{"compound": "Zn7S2Se2Te3", "space_group": "#1", "method": "PBEsol", "unit-cell parameter a [Å]": 4.061, "lattice parameter b [Å]": 7.027, "cell parameter along the c axis [Å]": 12.11}
{"compound": "Ge2Sb2Se2Te3", "space_group": "#8", "method": "PBE", "unit-cell parameter a [Å]": 13.43, "lattice parameter b [Å]": 6.062, "cell parameter along the c axis [Å]": 9.284, "crystal density [g/cm³]": 5.566, "mean NN distance [Å]": 2.727, "lattice angle β of the conventional cell [°]": 132.8}
{"compound": "wurtzite cadmium selenide", "method": "PBE", "unit-cell parameter a [Å]": 4.383, "cell parameter along the c axis [Å]": 7.153, "crystal density [g/cm³]": 5.340, "mean NN distance [Å]": 2.682, "average distance between Se and its 4 nearest neighbours [Å]": 2.684, "observed": "a = 6.05 Å, density = 5.74 g/cm³ (300 K)"}
{"compound": "FeGa2Se4", "space_group": "#111", "method": "PBE", "unit-cell parameter a [Å]": 5.519, "cell parameter along the c axis [Å]": 5.728}
{"compound": "AlCu", "space_group": "P-6m2", "method": "PBE", "unit-cell parameter a [Å]": 2.794, "cell parameter along the c axis [Å]": 4.053, "crystal density [g/cm³]": 5.485, "mean NN distance [Å]": 2.590, "shortest interatomic distance [Å]": 2.590, "observed": "AlCu (body-centered orthorhombic): density = 5.13 g/cm³"}
{"compound": "MoSSe", "space_group": "Cm", "system": "As substituting for S (site 4 of 4), 1 in 8", "method": "PBE+D3(BJ)", "unit-cell parameter a [Å]": 25.06, "lattice parameter b [Å]": 3.231, "cell parameter along the c axis [Å]": 5.592, "avg. dopant–NN distance (3 neighbors) [Å]": 2.525, "volume change per atom [%]": -0.477}
{"compound": "CZTSe (Cu2ZnSnSe4)", "space_group": "#121", "system": "P_Se, sublattice concentration 1/16", "method": "PBEsol", "unit-cell parameter a [Å]": 5.633, "cell parameter along the c axis [Å]": 11.35, "avg. dopant–NN distance (4 neighbors) [Å]": 2.312, "volume change per atom [%]": -0.947}
{"compound": "AlSb", "space_group": "P3m1", "system": "Pb substituting for Al, 1 in 18", "method": "PBEsol", "unit-cell parameter a [Å]": 4.379, "cell parameter along the c axis [Å]": 7.187, "avg. dopant–NN distance (4 neighbors) [Å]": 2.932, "volume change per atom [%]": 1.771}